Simulation summary

| Crystal | System | Functional | Remark | Defect-induced band shift relative to the Fermi level in cation plane 7 [eV] | Defect-induced band shift relative to the Fermi level in cation plane 8 [eV] |
|---|---|---|---|---|---|
| a shorted capacitor of polar (Pca21) ZrO2 (001) between W(110) electrodes | 8 cation planes thick, bcc W strained to fit the film, abrupt single-domain model, polarization counted from cubic fluorite, polarized from bottom to top, with one O moved from the film's outermost layer into the electrode at the top interface, one per 80 Å², neutral cell, planes counted from the interface that the polarization points away from | r2SCAN+rVV10 | not checked against measurements | -0.23 | -0.09 |
| shorted MIM capacitor with a wurtzite Al0.67Sc0.33N(0001) dielectric and Pt(111) electrodes | 8 cation planes thick, ordered alloy with zigzag chains of the rarer cation, fcc Pt strained to fit the film, abrupt single-domain model, polarized from bottom to top, with one added N atom in the layer of cation plane 3 from the bottom, one per 55 Å², neutral cell, planes counted from the interface that the polarization points away from | r2SCAN+rVV10 | not checked against measurements | 0.05 | 0.02 |